With DFT-HSE06, we obtain for Se on the O site (Se_O) in α-Al2O3 (charge +1, spin 1/2, about C2 symmetry, nucleus: Al with 5 O at 1.75 to 2.11 Å and 1 Se at 2.18 Å, 2.18 Å from the atom with the most spin, mean of 2 alike) (remark: this charge is never the stable one; the isotropic part lacks core polarization) a ²⁷Al principal hyperfine constant Aii (smallest in magnitude) of -15.9 MHz, an intermediate-magnitude principal component of A(²⁷Al) of -16.3 MHz and a largest-magnitude principal value of the ²⁷Al hyperfine tensor of -16.4 MHz.
Calculations on an O atom (bonded to 3 Ga; 3.61 Å from the defect) at interstitial H (charge +1; as a hydroxyl; nearest metals Ga at 2.4 Å, Ga at 2.5 Å, Ga at 2.9 Å, Ga at 3.1 Å and Zn at 3.3 Å) in amorphous gallium-zinc oxide (5:1 Ga:Zn) with DFT-r2SCAN (remark: such values missed their lab check; a learned potential made the glass) yield a ¹⁷O NMR quadrupolar coupling parameter C_Q of 5.37 MHz and an asymmetry parameter of the nuclear quadrupole interaction of 0.40.
With r2SCAN+rVV10, we obtain for the etch step (*O)SiF3 + *Si-F → *O-*Si + SiF4(g), where the two that stay were already bonded before the step (SiF4 leaving, with a neighbour's F; once the site has reacted with 1 HF) on a-SiO2 (4.1 F/nm²) (at the Si that starts bonded to F at 1.56, F at 1.57, F at 1.57 and O at 1.61 Å, whose 1.61 Å bond breaks, 1.45 nm² cell) (remark: one edge is a state of the slab's back; one patch of a glass that a learned potential made; one site of one small amorphous model; the surface is metastable, as it has a lower form) a computed thin-slab bandgap (before the etch step, surface states included) of 6.46 eV and a computed thin-slab E_gap incl. surface states after reaction and desorption of any volatile product of 5.38 eV.
With LC-ωPBE-D3(BJ)/SMD//B3LYP-D4, we obtain for the reaction of S(O)2(OH)(OOH) with Ge(OH)3(SiH3) in water to give H2SO4 and Ge(OH)3(OSiH3) (undissociated molecules at 1 mol/L in pure water, no explicit solvent) (remark: checked against only a few measurements) a ΔG_rxn at 25 °C of -467.0 kJ/mol.
With PBEsol on HSE06 geometries, we obtain for Au on the Al site (Au_Al) in wurtzite AlN (charge +1, spin 3/2, about C3v symmetry, nucleus: Al with 4 N at 1.87 to 1.91 Å, 3.15 Å from the atom with the most spin, mean of 3 alike) an e²qQ/h of ²⁷Al of 4.93 MHz and a spin-up minus spin-down electron count in the atom's Voronoi cell of 0.007 electrons.
With DFT-PBEsol, we obtain for the H-Re pair (H_i–Re_W) in 2H-WSe2 (2H polytype, at the measured lattice, charge +1, C2v symmetry) an average H–W bond length (2 bonds of the defect H, 72-site supercell, single k-point) of 1.869 angstrom.
Calculations on a Ga atom (with a share of the trapped electrons; neighbours O at 1.95, 2.01, 2.03 and 2.07 Å; nearest metal Ga at 2.54 Å; 1.68 Å from the defect) at an O vacancy (charge 0; the missing O was bonded to 2 Ga; nearest metals Ga at 1.7 Å, Ga at 1.7 Å, Zn at 2.7 Å, Ga at 2.9 Å and Zn at 3.1 Å) in amorphous indium gallium zinc oxide with an atomic ratio of In:Ga:Zn = 1:4:1 with LAK ΔSCF on r2SCAN geometries (remark: not checked against measurements; a learned potential made the glass) yield an EB(Ga 2p) − ⟨EB(Ga 2p, defect-free film)⟩ of -0.23 eV.
With G0W0@ωB97X-D3(BJ)//ωB97X-D3(BJ), we obtain for gaseous CuCl(CO) (name: carbonylchlorocopper) (remark: not checked against measurements) a binding energy of occupied level 1 counted down from the HOMO, degenerate levels counted once of 10.2 eV, a binding energy of occupied level 2 counted down from the HOMO, degenerate levels counted once of 10.6 eV, a binding energy of occupied level 3 counted down from the HOMO, degenerate levels counted once of 11.6 eV, a binding energy of occupied level 4 counted down from the HOMO, degenerate levels counted once of 12.0 eV, a binding energy of occupied level 5 counted down from the HOMO, degenerate levels counted once of 12.1 eV and a binding energy of occupied level 6 counted down from the HOMO, degenerate levels counted once of 17.7 eV.
Calculations on vanadium (V, which isn't a vacancy) on Ge's site in rutile GeO2 in P42/mnm (charge -1, spin 1, about D2h symmetry, nucleus: O with 3 Ge at 1.86 to 1.93 Å, 3.46 Å from the atom with the most spin, mean of 4 alike) with DFT-HSE06 yield an isotropic ¹⁷O HFCC of -1.83 MHz, a ¹⁷O dipolar hyperfine coupling T (A∥ = a_iso + 2T) of -0.26 MHz, a nuclear quadrupole coupling constant of ¹⁷O of 7.96 MHz, a nuclear quadrupole coupling asymmetry η of 0.01, a spin-up minus spin-down electron count in the atom's Voronoi cell of 0.002 electrons and a Np↑ − Np↓ in the atom's PAW sphere of 0.001 electrons.
With DD-PBE0, we obtain for missing oxygen atom in amorphous In-Sn oxide with an In-to-Sn atomic ratio of 9:1 (mean over sites, Fermi level at the conduction band minimum, against ½O2) (remark: a learned potential made the glass; not checked against measurements) a formation energy in charge state +2 of 2.17 eV.
Calculations on the vapor-phase conversion of RuOF4 and Al(CH3)2Cl into RuOClF3 and Al(CH3)2F by exchange of ligands with ωB97X-D3(BJ) yield an entropy change of the reaction at 298 K and 1 bar of 13.3 J/(mol K) and a ΔZPE_rxn of -0.6 kJ/mol.
With r2SCAN+rVV10//rev-vdW-DF2, we obtain for the reaction TiF4(g) + 3/2 Si2H6(g) → TiSi2(s) + SiF4(g) + 9/2 H2(g) (remark: this method missed its lab check, putting depositions too far uphill) a reaction energy (electronic) of -1.81 eV, a Gibbs free energy change at 200 °C for gaseous reactants and products each at 1 bar of -3.15 eV, a Gibbs free energy change at 300 °C for gaseous reactants and products each at 1 bar of -3.39 eV and a Gibbs free energy change at 400 °C for gaseous reactants and products each at 1 bar of -3.65 eV.
Calculations on H at an interstitial site in amorphous Sn-Zn oxide (Sn:Zn = 1:1 at. ratio) (155-atom sample no. 2) with HSE06 (relaxed in HSE06) (remark: a learned potential made the glass; not checked against measurements; the RPA puts such levels lower in energy; corrected for the glass's own relaxation) yield a depth of the (+1/-1) level below the conduction band edge with each charge state at its most stable site and only the hydride counted at -1 of -0.89 eV.
With rev-vdW-DF2//r2SCAN+rVV10, we obtain for the reaction WCl5 → WCl4* + Cl* (dissociative adsorption) on bare Co(0001) surface (0.84 nm² cell) (remark: r2SCAN+rVV10 missed its lab check on barriers) an apparent activation energy (TS relative to the separated reactants) of -3.65 eV.
Calculations on an O atom (bonded to 4 In; 2.36 Å from the defect) at interstitial H (charge -1; as a hydroxyl; nearest metals Ga at 2.4 Å, In at 2.6 Å, In at 2.7 Å, In at 2.8 Å and In at 2.9 Å) in amorphous indium-gallium oxide (3:1 In:Ga) with DFT-r2SCAN (remark: not checked against measurements; a learned potential made the glass; metals trap two of the electrons, and in HSE06 such forms are almost never as stable as charge +1; includes a lasting rearrangement of the glass; without the cell's charged background, about 0.2 eV higher per unit of positive charge; with the core hole its sign may differ) yield an O 1s binding energy shift in the initial-state approximation, relative to the O mean in the pristine film of 0.01 eV and an O 1s binding energy shift without final-state effects, relative to the same atom in the absence of the defect of 0.35 eV.
Calculations on the reaction Si-H + CH3OH → Si-OCH3 + H2 of one molecule with one Si-H bond in amorphous hydrogenated silicon with 10 at.% hydrogen content (simulated as H12Si108) (at one 1.49 Å bond picked as typical, with the attacked Si bonded to 1 H and 3 Si, and the leaving H to 1 Si) with PBE0-D3(BJ) on r2SCAN+rVV10 geometries (remark: a learned potential made the glass) yield a computed gamma-point energy gap of the simulation cell before exposure to the molecule of 2.33 eV, a computed reactant-state energy gap of the cell at the Gamma point (molecule alongside) of 2.33 eV, a computed E_LUMO − E_HOMO at Γ for the TS cell of 2.21 eV and a computed product-state energy gap of the cell at the Gamma point of 2.33 eV.
With DFT-r2SCAN, we obtain for Os on the Ni site (Os_Ni) in AlNi in No. 221 a Bader charge on Os of -3.78 e, a local magnetic moment on Os of 0 Bohr magnetons, a V_rel of 4.5 Å³, a minimum Os-Al distance of 2.52 angstrom and a minimum Os-Ni distance of 2.86 angstrom.
With DFT-r2SCAN, we obtain for an In atom (bonded to 5 O; to 7 O without the defect; 2.50 Å from the defect) at an O vacancy (charge +2; the missing O was bonded to 2 In and 2 Zn; nearest metals Zn at 2.2 Å, In at 2.3 Å, In at 2.5 Å, Zn at 2.5 Å and In at 3.4 Å) in amorphous In-Ga-Zn oxide (In:Ga:Zn = 10:1:1) (remark: not checked against measurements; a learned potential made the glass; without the cell's charged background, about 0.2 eV higher per unit of positive charge; with the core hole its sign may differ) an In 1s binding energy shift in the initial-state approximation, relative to the In mean in the pristine film of 0.40 eV and an In 1s binding energy shift without final-state effects, relative to the same atom in the absence of the defect of 0.31 eV.
With r2SCAN ΔSCF, we obtain for a hydroxyl's O at interstitial H (charge -1; with two electrons trapped on metals) in amorphous In-Ga oxide (In:Ga = 1:1) (remark: a learned potential made the glass; some sites may ionize in a larger cell; some sites aren't minima in HSE06; most sites include a lasting rearrangement of the glass; most sites are probably less stable than at charge +1) a 1-standard-deviation spread of the O 1s XPS chemical shift over 32 sites of 0.53 eV.
With r2SCAN+rVV10 on r2SCAN geometries, we obtain for a single Ni impurity atom in a bond-switched amorphous SiO2 network at ordinary density (charge +2, Fermi level at mid-gap, mean over cells' lowest sites) (remark: not checked against measurements; the glass is a bond-switching model) a solution energy with bulk nickel as the reference state of 3.98 eV and a dissolution energy with respect to a free Ni atom of -0.87 eV.
With LAK on r2SCAN geometries, we obtain for an O atom (bonded to 2 Ga and 2 Zn; to 2 Ga and 1 Zn without the defect; 3.07 Å from the defect) at an O vacancy with one H 4.2 Å away (charge -1; as H on metal; the missing O was bonded to 1 In and 3 Zn; the metals nearest to the vacant site are Ga at 1.5 Å, In at 1.8 Å, Zn at 2.5 Å, Zn at 2.6 Å and Zn at 3.3 Å) in amorphous indium gallium zinc oxide with an atomic ratio of In:Ga:Zn = 1:1:4 (remark: such values missed their lab check; a learned potential made the glass; metals trap two of the electrons, and in HSE06 such forms are almost never as stable as charge +1) a ¹⁷O NMR quadrupolar coupling parameter C_Q of -2.85 MHz.
With ωB97X-D3(BJ), we obtain for gaseous MoO2(GeH2Cl)Cl a dipole moment of 1.61 D.
With r2SCAN+rVV10 + harmonic transition-state theory on rescaled rev-vdW-DF2 geometries and vibrations, we obtain for S ingress at the Si-terminated (011) face of IrSi (axes b < a < c, 1.3 S atoms/nm², from its most stable site up to 2.15 Å deep to that 2.15 to 4.3 Å deep) (remark: not checked against measurements; metastable, as a structure with a displaced host atom lies over 1 eV lower; a whole plane shifted sideways, so it may depend on the slab's size) a log₁₀ k (T = 200 °C, k in s⁻¹) of -2.5, a log₁₀ k (T = 300 °C, k in s⁻¹) of 0.3 and a log₁₀ k (T = 400 °C, k in s⁻¹) of 2.2.
Calculations on the etch step (*C)2CH2 + H(g) → (*C)CH3 + *C• (H• breaking the C-C back bond; once the site has reacted with 1 H2) on diamond(111), with one H on each top C atom (0.88 nm² cell) with HSE06-D3(BJ)//r2SCAN+rVV10 (remark: this method missed its lab check on barriers; semilocal DFT tends to lower or remove radicals' barriers) yield a forward activation barrier starting from the adsorbed reactant of 1.07 eV, an energy of the transition state relative to the isolated reactants of 1.08 eV and an overall barrier height, max(Ej − Ei) for state j after state i of 1.08 eV.
With HSE06 ΔSCF on r2SCAN+rVV10 geometries, we obtain for an O atom (in C2H6GaO3; bonded to O and Ga, and to Ga of the surface) of the adsorbed product of the step O-GaMe2* + O3 → O-GaMe(OOOMe)* (earlier: GaMe3 binds at O-H and loses Me as CH4) on OH-covered β-Ga2O3(010) (terminal hydroxyl density 5.8 nm⁻², bridging hydroxyl density 5.8 nm⁻²) (coverage 0.73 per nm²) (remark: its lab check passed, but had no case like this; the product may have lower forms) a binding energy Eb of the oxygen 1s level with respect to the vacuum level of the surface without adsorbates (calibrated to one measured line) of 537.58 eV and a ΔBE(O 1s) vs. the substrate peak of 1.83 eV.
Calculations on the reaction Mo(PhEt)2* → Mo(PhEt)* + PhEt* on Mo(321) precovered with 0.6 PhEt per nm² (1.67 nm² cell, PhEt: ethylbenzene) with harmonic transition-state theory on r2SCAN+rVV10//rev-vdW-DF2 (remark: the same calculation in rev-vdW-DF2 missed its lab check on clean surfaces' barriers; an adsorbate's ring lies on the surface, and has nearly left its metal; may be too fast, as any rise to the separated fragments isn't counted) yield a 200 °C forward rate constant, log10(k/s⁻¹) of 8.0, a 300 °C forward rate constant, log10(k/s⁻¹) of 8.9 and a 400 °C forward rate constant, log10(k/s⁻¹) of 9.6.
With r2SCAN+rVV10, we obtain for γ-InSe (R3m) with Ge on 3.12% of the In sites (5.3×10²⁰ cm⁻³) (bulk layered crystal, periodic array of neutral dopants, site beside 3 Se and 1 In (in its layer's upper half, along z), at the undoped r2SCAN+rVV10 lattice, site symmetry 3m) (remark: not checked against measurements; another form is close in energy, and other methods may prefer it) a mean linear eigenstrain of the cell of -0.050 %, a c-axis strain εc for an unconstrained cell of -0.044 %, a stress-free strain perpendicular to c of -0.053 %, a dopant-induced linear strain normalized to dopant density of -0.94 Å³ and a computed band gap change due to dopant-induced lattice strain alone of 0.006 eV.
With DFT (LDA), we obtain for AlN with dual cation substitution by Zn (16.7%) and Hf (16.7%) in the layered-hexagonal (h-BN-type) phase, layers held planar (clamped to the wurtzite phase's (0001) plane at +3% biaxial strain, one quasi-random Al32Zn8Hf8N48 cell) (remark: not checked against measurements) an energy above the wurtzite film of 119.6 meV per formula unit.
With r2SCAN-D4//ωB97X-D3(BJ), we obtain for the gas-phase insertion CoCl2 + SiCl2 → Co(SiCl3)Cl (remark: the same calculation in ωB97M-V missed its lab check on transition metals' reaction enthalpies; a ground state's spin is unsure) a H(products) − H(reactants) at 298 K of -106.8 kJ/mol.
With LAK on r2SCAN geometries, we obtain for an O atom (bonded to 2 In and 2 Zn; 2.94 Å from the defect) at interstitial H (charge +1; as a hydroxyl; nearest metals Zn at 2.4 Å, Zn at 2.5 Å, Zn at 2.5 Å, In at 2.6 Å and Zn at 2.6 Å) in amorphous indium-zinc oxide (1:2 In:Zn) (remark: such values missed their lab check; a learned potential made the glass) a ¹⁷O NMR quadrupolar coupling parameter C_Q of 1.87 MHz.
Calculations on Fe on the Ta site (Fe_Ta) in B-Ta2O5 with DD-RSH-CAM (remark: this method missed its lab check on levels) yield a ZPL position for electron capture by a center of charge -1 of 3.56 eV, a Franck–Condon relaxation energy on electron trapping by the -1 charge state of 1.75 eV, a ⟨ħω⟩ (e⁻ capture, initial q = -1) of 51 meV, a S (Huang–Rhys, lower bound) for e⁻ capture at q = -1 of 34.6, a classical ΔEb for nonradiative electron capture at charge -1 of 0.47 eV and an emission peak energy for radiative electron capture in charge state -1 of 1.81 eV.
With DFT-HSE06, we obtain for La on Ca's site next to interstitial H in CaF2 in Fm-3m (in its lowest form at each charge) (remark: not checked against measurements) a P_min (q = 0), lowest principal value of the elastic dipole tensor Pij (P > 0 for expansion) of 5.7 eV, an intermediate eigenvalue of the elastic dipole tensor in charge state 0 (positive for lattice expansion) of 7.2 eV and an elastic dipole tensor, max. principal value (q = 0, > 0 for expansion) of 7.2 eV.